Formula & System & Functional & Remark & Result \\
\hline
clean (001)-oriented C54 TiSi2 surface & surface Ti atom (bonded to H and 8 Si; 0.1 Å below the adsorbate-free surface's top heavy atom) beside reacted HCl (split into Cl (on Ti) and H (on Si and Ti)), adsorption density 0.64 nm⁻² & r²SCAN on r²SCAN+rVV10 geometries & the thin slab distorts; the surface is metastable, as it has a lower form; includes a rearrangement of the slab; other products may be lower & ground-state q_Bader(Ti) 1.27 e; Ti Bader charge (core-hole state, incl. hole charge) 0.87 e \\
clean TiN(100) & surface Ti atom (bonded to 5 N, and to F of the adsorbate; 0.1 Å below the adsorbate-free surface's top heavy atom; one of 2 alike) beside intact adsorbed hexafluorobutadiene, adsorption density 0.86 nm⁻² & r²SCAN on r²SCAN+rVV10 geometries & partly dissociated, with a bond stretched by over 18%; at best metastable, as a reacted form is lower & ground-state q_Bader(Ti) 1.91 e; Ti Bader charge (core-hole state, incl. hole charge) 1.54 e \\
fluorinated anatase TiO2(101), with 5.2 terminal F and 5.2 bridging F per nm² & surface Ti atom (bonded to 2 F and 4 O; 1.7 Å below the surface's top heavy atom; one of 6 alike) & r²SCAN on r²SCAN+rVV10 geometries & - & ground-state q_Bader(Ti) 2.39 e \\
TiN(001)/a-HfO2/TiN(001) (+5.2 O/nm²) & Ti atom (bonded to 6 N at 2.11 to 2.15 Å; 4.3 Å into the electrode from the electrode's outer plane) in a stack & r²SCAN & one small model of the interface; the stack has a lower, rebuilt form & q_Bader(Ti) in the ground state 1.82 e \\